First-principles data

orthorhombic ordered TaAs0.5P0.5 (Imm2, no. 44) by SevenNet-l3i5 (machine-learned potential) -> cell volume per atom 16.9 Å³ per atom
skutterudite LaOs4P12, substitutional Sb impurity at the P site, 1-in-24 replacement by DFT-PBE (remark: doubtful) -> electronic density of states near the Fermi level (within about 0.4 eV) 0.226 states/eV per atom
ZnSnAs2 (P3m1), (11-20) surface, 6.3 Å film by HSEsol -> theoretical min. direct gap 0.947 eV [expt.: bulk ZnSnAs2 (chalcopyrite, I-42d): band gap 0.73 eV (at Γ)]
trigonal InGa5N6 (P31m, no. 157), (10-10) surface, 14.6 Å slab by HSE06@PBE -> theoretical band gap 2.64 eV
trigonal TiSiC2 (P3m1, no. 156), (11-20) surface, 9.7 Å slab by DFT-PBE -> conduction band minimum below the vacuum level 3.29 eV
rhombohedral ordered Mg0.5Zn0.5SiO3 (R3, no. 146), substitutional Ge impurity at the Si site (site 1 of 2), 1-in-8 replacement by HSE06@PBE -> theoretical widest band gap in the vicinity of the Fermi level 6.562 eV, theoretical occupied-unoccupied gap 6.562 eV
orthorhombic Ni5Au7AgIn3 (Amm2, no. 38), substitutional As impurity at the In site (next to 10 Au and 2 Ni), 1-in-6 replacement by DFT-r2SCAN (remark: doubtful: it includes the strain energy of another functional's geometry) -> substitutional energy 1.31 eV
tetragonal KLiSe (P4/nmm, no. 129), substitutional Zn impurity at the Li site, 1-in-16 replacement by DFT (LDA) (remark: doubtful) -> total spin moment ms of the cell 0.000 μB, largest atomic spin magnetic moment 0.000 μB
La2Cu2In (P4/mbm), (101) surface, 3.5 Å film by DFT-PBE -> mean nearest-neighbour (NN) spacing 2.750 Å, vertical distance between the film's topmost and bottommost nuclei 2.687 Å, shortest interatomic distance 2.550 Å
BiSb3Se6, substitutional Sn impurity at the Sb site (site 1 of 3) in a sheet, 1-in-6 replacement by DFT-HSE06 (remark: doubtful) -> vacuum work function 5.44 eV
WMo3N2 (Imm2), (100) surface, 8.4 Å film by DFT-PBEsol (remark: doubtful) -> electronic density of states near the Fermi level (within about 0.2 eV) 0.614 states/eV per atom
GeSi3 (Pmm2), neutral Si-on-Ge antisite, under +1% of biaxial strain in the (100) plane ({110} on the underlying cubic axes), 32-atom cell, Si-rich by RPBE (remark: doubtful: it includes the strain energy of another functional's geometry) -> formation enthalpy -0.03 eV
anti-CdCl2-type Cs2O (R-3m), (11-20) surface, 18.6 Å film by DFT-PBEsol -> surface energy 0.21 J/m2
trigonal ordered Ge1.5Si1.5C (P3m1, no. 156), substitutional Al impurity at the Si site (site 2 of 3), 1-in-12 replacement by PET-OMAD-S (machine-learned potential) -> substitutional energy -1.13 eV
tetragonal PtAgIrAu3 (P4mm, no. 99) by DFT-r2SCAN (remark: doubtful: it includes the strain energy of another functional's geometry) -> ΔEf 0.13 eV/atom
TiTaSi4 (P21/m), (010) surface, 3.6 Å film by DFT (LDA) -> vacuum work function 4.60 eV
tetragonal Re3Ir (I4/mmm, no. 139), neutral antisite Ir on the Re sublattice (site 1 of 2), Re-rich limit, 32-atom supercell by DFT-PBEsol -> formation enthalpy 0.21 eV
scheelite hafnium germanate, neutral O self-interstitial, supercell of 24 atoms by WC -> theoretical widest band gap in the vicinity of the Fermi level 4.081 eV, theoretical occupied-unoccupied gap 4.081 eV
rhombohedral potassium germanium triiodide (R3m, no. 160) by DFT-r2SCAN -> cell volume per atom 44.6 Å³ per atom
monoclinic ordered Ge1.5Si1.5N4 (C2, no. 5) by DFT-PBEsol -> theoretical widest band gap in the vicinity of the Fermi level 2.940 eV, theoretical occupied-unoccupied gap 2.940 eV
Pb3Si2C3, neutral Pb vacancy (next to 3 C) in a sheet, 32-atom cell, from the pure elements by DFT-PBE -> formation enthalpy 0.78 eV
tellurium, (0001) film, approx. thickness 8 Å, Se instead of the outermost Te by r2SCAN+D3(BJ) -> vacuum work function 5.19 eV
Sn2GeSi2 (Imm2) by MACE-MPA-0 (machine-learned potential) -> ΔEf 0.12 eV/atom
monoclinic CdGeSn4S3Se3 (P2/m, no. 10) by DFT-PBEsol (remark: doubtful: the cell and its end members may not have kept one structure) -> excess enthalpy over a mechanical mixture of P2/m Cd2Sn4S3Se3 and P2/m Ge2Sn4S3Se3 3.710 meV/atom
ordered Hf0.5Zr0.5STe0.25Se0.75, sheet by PET-MAD-S 1.6 (machine-learned potential) -> ΔEf -1.61 eV/atom
HfTa3Se3O5 (Pmm2) by DFT (LDA) -> electronic density of states near the Fermi level (within about 0.4 eV) 0.382 states/eV per atom
B2 PtAl, (110) surface, 13.0 Å slab by DFT-PBEsol -> mean nearest-neighbour (NN) spacing 2.599 Å, vertical distance between the film's topmost and bottommost nuclei 10.92 Å, shortest interatomic distance 2.522 Å
corundum-type In2O3 (R-3c), (0001) surface, 12.1 Å film by HSE06@PBE -> conduction band minimum below the vacuum level 4.82 eV [expt.: In2O3 (Ia-3): electron affinity 4.3 eV]
B2 RuAl (Pm-3m) by DFT-PBEsol -> electronic density of states near the Fermi level (within about 0.4 eV) 0.738 states/eV per atom
monoclinic chromous bromide (C2/m, no. 12), sheet, N = 4 layers by MACE-MPA-0+D3(BJ) (machine-learned potential) (remark: not the ground state) -> cleavage energy 0.32 J/m2
monoclinic ordered SiTe0.5S1.5 (C2, no. 5), neutral antisite S on the Te sublattice, supercell size: 36 atoms, reference: pure elements by PET-OMAD-S+D3(BJ) (machine-learned potential) (remark: doubtful: it relaxed to a cell whose proportions differ from the given one's by over 8%) -> formation enthalpy -1.26 eV
gallium mononitride, substitutional Ta impurity at the Ga site, +0.75% biaxial strain in the (0001) plane, 1/18 doping by DFT-r2SCAN (remark: doubtful: it includes the strain energy of another functional's geometry) -> substitutional energy 2.36 eV